First-principles data

formula; space group; system; theory; remark; result
Sc₂PBi; P6₃/mmc, no. 194; +0.5% biaxial strain in the (11-20) plane; HISS; -; "DOS near EF (about ±0.2 eV) 0.189 states/eV per atom; E_strained − E_unstrained 0.598 meV per atom; half-trace of the in-plane stress tensor (compression negative) 0.843 GPa"
InAl2Se3; C2/m; -; PET-OMat-S+D3(BJ) (machine-learned potential); without LO-TO splitting; ω_max(Γ) 432 cm-1